Calculated properties

PBEsol predicts that the (11-20) facet of scandium hafnium silicide (ScHfSi) in #194 (film thickness 4.7 Å) has a mean nearest-neighbor separation of 2.828 Å, a film thickness (nucleus to nucleus) of 3.114 Å and a separation of the closest pair of atoms of 2.824 Å.